Computed values

gas-phase dissociative ionization e⁻ + Ti(C5Me5) → Ti + C5Me5⁺ + 2 e⁻ by ωB97M-V//ωB97X-D3(BJ) (remark: not checked against measurements; a ground state's spin is unsure) -> thermochemical reaction threshold ΔE(0 K) 9.98 eV
low-density a-InGaZnO4 (ρ = 5.53 g/cm³), Zn atom (bonded to 4 O; 3.29 Å from the defect) at an O vacancy holding two H (charge +2; as one H on metal and a hydroxyl; the missing O was bonded to 1 In, 1 Ga and 1 Zn; nearest metals Zn at 1.9 Å, In at 2.1 Å, Ga at 2.7 Å, Zn at 3.4 Å and Zn at 3.4 Å) by r2SCAN (remark: such values missed their lab check; a learned potential made the glass) -> zinc-67 quadrupolar coupling C_Q 28.6 MHz, asymmetry parameter η of the electric field gradient tensor 0.80
gas-phase reaction Al(CH2CHCH2)I2 → Al(CH2CHCH2)I + I by PBE0-D3(BJ) (remark: not checked against measurements) -> reaction enthalpy Δ_rH at T = 298 K 312.8 kJ mol⁻¹, ΔS_reaction (T = 298 K, P = 1 bar) 121 J/(mol K)
gas-phase reaction SiCl3(CH2CH2CH3) + cyclo[NHSiH2NHSiH2] → SiCl2(CH2CH2CH3)(cyclo[NSiH2NHSiH2]) + HCl, second reactant: a molecular model of a silazane ring of two Si; surface modeled: silicon nitride by ωB97X-D3(BJ) -> internuclear separation of the reacting Si–Cl bond in the first reactant 2.04 angstrom, Si-Cl Mayer BO (reacting bond, reactant 1) 1.20, Si Hirshfeld charge (first reactant) 0.36 e
free-standing (010) slab of monoclinic (P21/c) ZrO2 with 4 cation layers, bare by LDA on r²SCAN+rVV10 geometries (remark: not checked against measurements; the film left that phase as it relaxed, and what it became depends on the search) -> slab energy in excess of the bulk crystal divided by the total area of both surfaces 1.414 J/m^2, energy above the bulk monoclinic (P21/c) polymorph 591.3 meV per cation, magnitude of the vacuum potential step across the slab 0.00 eV
gaseous AlHMeCl, name: chlorohydrido(methyl)aluminium by ωB97X-D3(BJ) -> net atomic charge of aluminum in the Hirshfeld scheme 0.55 e, Hirshfeld charge of the monatomic H ligand on the Al center -0.15 e, net Hirshfeld charge on the Me ligand -0.16 e, net atomic charge of chlorine in the Hirshfeld scheme -0.23 e
an O vacancy near the interface of amorphous HfO2 on amorphous In3GaZn2O8, 3.4 Å into the amorphous HfO2 from interface 1, at a site bonded to 3 Hf by HISS (remark: one site in one model; one charge is only metastable; not converged with the cell's size; the same calculation in HSE06 missed its lab check) -> E_t − E_v (+1/0), a-In3GaZn2O8 3.74 eV
F-43m 3C-SiC with 1.56% Te occupancy of the C site (7.6×10²⁰ cm⁻³), periodic array of neutral dopants, at the undoped r2SCAN lattice, no spin-orbit coupling by LAK on r²SCAN geometries (remark: not checked against measurements; the Fermi level is uncertain) -> Fermi energy E_F above the conduction-band minimum (CBM) 0.437 eV
solid Ru(C5H7O2)3, molecular crystal, space group P21/c, 4 formula units per primitive cell, an ordered model of a disordered crystal by r²SCAN-D4//rev-vdW-DF2 (remark: the same calculation in rev-vdW-DF2 missed its lab check on differences between like compounds) -> sublimation energy excluding zero-point and thermal contributions 138.1 kJ mol⁻¹, ΔH_subl at T = 298 K 132.7 kJ mol⁻¹, DFT-D4 dispersion term in the electronic sublimation energy 83.0 kJ mol⁻¹
In-terminated InP(001)/Al2O3 heterostructure, In atom (bonded to 1 H at 1.74 Å, 1 O at 2.14 Å and 2 P at 2.56 to 2.63 Å; 0.5 Å into the InP from the interface) in a stack by r²SCAN ΔSCF on HSE06 geometries (remark: atoms' shifts narrowly missed their lab check; one small model of the interface) -> core-level shift (CLS) of In 3d from its mean binding energy at interior sites of the InP -0.29 eV
MoF + Cl channel of gas-phase MoFCl dissociation by B2GP-PLYP-D3(BJ)//ωB97X-D3(BJ) (remark: not checked against measurements) -> BDE at 0 K 4.10 eV
Ru in place of an interfacial Al atom in the RuAl(110)/Ti(0001) coincidence cell, most stable site, one antisite atom per 1.26 nm², matched at 10:18 surface cells, rotated by 5.3°, Ti strained by -2.2% and -4.2% by r2SCAN (remark: an idealized interface, with no sites tried inside the Ti; a lower structure may exist; a lower, rearranged form isn't counted) -> shortest Ru-Ti bond length at the antisite atom 2.48 angstrom, distance from the Ru antisite atom to the nearest other Ru atom 2.62 angstrom, shortest Ru-Al bond length at the antisite atom 2.94 angstrom, Ru antisite Hirshfeld magnetic moment 0.00 Bohr magnetons, atomic volume of the Ru antisite from Voronoi tessellation 14.0 Å3
amorphous SiO2 with 4.1 OH per nm², bis(cyclopentadienyl)dimethylhafnium adsorbed on a full inhibitor layer of trimethoxy(propyl)silane (bound by Si(nPr)(OMe)3 + H* → SiC5H13O2* + CH4O; 2.8 per nm²), less one molecule per cell,, 1.45 nm² cell, gas at 10 Pa by transition-state theory on rev-vdW-DF2//r²SCAN+rVV10 (remark: not checked against measurements; one patch of a glass that a learned potential made; the slab has a lower form; with estimated vibrations) -> log10 of the equilibrium fractional coverage of the molecular (non-dissociated) precursor state at 250 °C, ignoring its reactions -7.9
an O vacancy near the interface of amorphous SiO2 on amorphous InGaZnO4 (model 2), 5.4 Å into the amorphous SiO2 from interface 1, total charge 0, reaction: Si-Si + HF → Si-F + H-Si by HSE06 + transition-state theory with a kT/h prefactor (remark: one path at one site in one model; not checked against measurements) -> base-10 logarithm of the zero-point-corrected forward rate in s⁻¹ at 125 °C -12.0, base-10 logarithm of the zero-point-corrected forward rate in s⁻¹ at 400 °C -1.6, log10 of the backward rate constant in s⁻¹, including ZPE correction, at 125 °C -21.4, log10 of the backward rate constant in s⁻¹, including ZPE correction, at 400 °C -7.1
adsorbate-free CoSi2(111) cut to expose an intact Si-Co-Si sandwich layer, surface Co atom (bonded to 7 Si, and to C of the adsorbate; 0.4 Å below the adsorbate-free surface's top heavy atom) beside reacted CF3 (split into CF2 (on Co and Si) and F (on Si)), coverage 0.91 per nm² by PBEsol ΔSCF on r²SCAN+rVV10 geometries (remark: its lab check passed, but had no case like this; its calibration, in a metal, may not carry over; other products may be lower) -> cobalt 2p3/2 electron binding energy below the Fermi level after calibration against a single experimental peak 778.57 eV
pristine Ru(0001), reaction [C2H5O]* + Hf(MeCp)2Me(OMe) → Me* + [C2H5O]Hf(MeCp)2(OMe) (Hf(MeCp)2Me(OMe) = methoxo(methyl)bis(methylcyclopentadienyl)hafnium) at a full inhibitor layer of ethanol (bound by EtOH → C2H5O* + ½ H2; 5.7 per nm²), 1.57 nm² cell by r²SCAN+rVV10 (remark: not checked against measurements; the separated products may be too high) -> reaction energy from the separated reactants to the separated products -0.03 eV
Si(001) 2x1 (rest of the surface covered with H), reaction CH2CH(CH3)2* → H* + CH2C(CH3)2(g) (β-hydride elimination; the group's β H atom goes to the Si atom that bore the alkyl) at the two atoms of one dimer (Si-CH2CH(CH3)2 and Si-H), 2.36 nm² cell by r²SCAN+rVV10 (remark: not checked against measurements) -> reaction energy ΔE with the products at infinite separation 1.48 eV, reaction energy (to the adsorbed products, before desorption) 1.29 eV, E_des of the gas-phase product 0.19 eV
TiN (Fm-3m), free-standing 1.83 nm thick (111) film, 15 atomic layers, both faces Ti-terminated by RPBE on rescaled r²SCAN geometries (remark: this method missed its lab check on elements' work functions) -> Φ 4.33 eV
Ni segregated at the Σ5 (310)[001] symmetric tilt grain boundary in fcc Cu, substituting for Cu 2.7 Å from the boundary plane, one solute atom per 0.81 nm² by r2SCAN (remark: this method missed its lab check) -> energy change on moving the solute from a substitutional site in bulk Cu to the segregation site 0.06 eV
one Na atom on free-standing pristine graphene by r²SCAN+rVV10 (remark: this method missed its lab check; may not be converged) -> binding energy at the global-minimum site with respect to the free atom, positive if bound 0.92 eV, energy at the penetration transition state, referenced to the free atom 12.31 eV, energy relative to bulk Na at its deepest site 0.21 eV, energy relative to bulk Na at the transition state for passing through 13.44 eV
amorphous oxide with a metal composition of In:Ga:Zn = 5:1:6, O atom (bonded to 3 In and 1 Zn; 2.63 Å from the defect) at interstitial H (charge -1; as H on metal; nearest metals In at 1.8 Å, Zn at 2.2 Å, Zn at 2.5 Å, Zn at 3.2 Å and In at 3.3 Å) by r2SCAN (remark: such values missed their lab check; a learned potential made the glass; usually not the lowest form at this charge) -> nuclear quadrupole coupling constant C_Q of ¹⁷O -2.45 MHz, asymmetry parameter η of the electric field gradient tensor 0.77
interstitial Na in densified vitreous SiO2, Fermi level at mid-gap by r²SCAN+rVV10 on r²SCAN geometries (remark: not checked against measurements; the glass is a bond-switching model) -> preferred charge state 1 e
a-Al2O3 on a-InGaZnO4, Al atom (bonded to 3 O at 1.72 to 1.77 Å and 1 N at 1.87 Å; bonded to the added N; 0.5 Å into the amorphous Al2O3 from the interface) at an O vacancy with added NH (charge +2; 1.4 Å into the amorphous InGaZnO4 from the interface) in a stack by r²SCAN ΔSCF on HSE06 geometries (remark: atoms' shifts narrowly missed their lab check; one small model of the interface; includes a wider rearrangement of the stack; the passivant doesn't stay bonded at the defect; the frozen core made Al's shifts 12% off in test molecules) -> aluminum 2p binding energy minus its average over the interior of the amorphous Al2O3 lacking the defect 0.35 eV
Ti-doped tetragonal ZrO2 (P42/nmc) with 6.25% of the cation sites substituted, clamped to the polar phase's (001) plane at 0% biaxial strain, in its own lowest orientation, one quasi-random Zr30Ti2O64 cell by r²SCAN+rVV10 -> Ti effective coordination number 4.4, mean bond distance of Ti to its bonded neighbours 1.901 angstrom, Zr effective coordination number 6.4, mean bond distance of Zr to its bonded neighbours 2.139 angstrom, O effective coordination number 3.1, mean bond distance of O to its bonded neighbours 2.120 angstrom